optB88-vdW//rev-vdW-DF2 run on the reaction MoCp2Cl* → MoCpCl* + (Cp)* on Mo(110) (remark: the same calculation in rev-vdW-DF2 missed its lab check; further bonds break past the saddle) finished: activation barrier relative to the adsorbed reactant = 0.34 eV
optB88-vdW//rev-vdW-DF2 run on reaction Ru(Me-amd)* → Ru(CH3NC(CH3)NCH2)* + H* on Ru(10-11), Me-amd: N,N'-dimethylacetamidinate (remark: the same calculation in rev-vdW-DF2 missed its lab check) finished: activation barrier relative to the adsorbed reactant = 0.62 eV